When La at the Sr position (La_Sr) in Sr₂TiReO₆ (Fm3̄m) (1/8 substitution) is calculated with PBEsol, the lattice parameter along the a axis is 7.852 Å, the ⟨dNN⟩ (dopant site, 12-fold coordination) is 2.737 Å and the change in cell volume per atom is 0.093 %.
We ran SevenNet-0 (machine-learned potential) on a neutral In antisite on the Ga site (In_Ga) in InGaO₃ (R3c) (40-atom cell, chemical potentials of the pure elements) and found that its formation energy is 0.82 eV.